Simulation summary

We ran HSE12 on the v_Se^0 defect (site 3 of 9) in V4MoSSe9 [R3m] (45-atom cell) and found that its cell spin magnetic moment is 14 μ_B and its highest spin moment of any atom is 1.936 μ_B.
When the As_Se defect in SbSeCl [P63mc] (1 in 18) is calculated with rVV10 (remark: doubtful: the moment doesn't fit the electron count, so bands are partly filled on this k-mesh), the cell spin magnetic moment is 0.742 μ_B and the highest spin moment of any atom is 0.130 μ_B.